the surface reaction Al(C$_{2}$H$_{5}$)$_{3}$Cl* + ZrCl$_{3}$* → Al(C$_{2}$H$_{5}$)$_{2}$Cl* + Zr(C$_{2}$H$_{5}$)Cl$_{3}$* on an Al-terminated (110) slab of D0_23 ZrAl$_{3}$ was studied in r2SCAN+rVV10//rev-vdW-DF2 (remark: the same calculation in rev-vdW-DF2 missed its lab check; the saddle is only one stage's, and another may be higher; DFT didn't follow the whole path), where its activation energy E$_{a}$ (reference: reactants adsorbed separately) equals 0.30 eV. Within r2SCAN+rVV10//rev-vdW-DF2, the reaction HI* + O* → OH* + I* on Al/Cu-terminated θ-CuAl2(101) (remark: the same calculation in rev-vdW-DF2 missed its lab check) is found to have an activation energy E$_{a}$ (reference: reactants adsorbed separately) of 0.07 eV. the reaction MoHCp(CO)3* + O* → MoH(cyclo[CCHCHCHCH])(CO)3* + OH* on Mo(110) precovered with 11.4 O per nm² (in-plane cell area 1.75 nm²) was studied in optB88-vdW//rev-vdW-DF2 (remark: the same calculation in rev-vdW-DF2 missed its lab check on clean surfaces' barriers; a bond is so stretched that an adsorbate may be little more than its pieces; it may split as it lands; the layer rearranges into a lower form than its reference; the layer has a lower arrangement that the search missed; the barrier may be far too high, as the path may not begin at the reactant's lowest pose; the layer rearranges into a higher form than its reference, and a lower one may exist), where its activation energy E$_{a}$ (reference: reactants adsorbed separately) equals 2.46 eV. Rh(CH$_{2}$CHCH$_{2}$)(CO)$_{2}$* + O* → Rh(CH$_{2}$CHCH)(CO)$_{2}$* + OH* on Rh(100) was studied in r2SCAN+rVV10//rev-vdW-DF2 (remark: the same calculation in rev-vdW-DF2 missed its lab check), where its activation energy E$_{a}$ (reference: reactants adsorbed separately) equals 0.93 eV.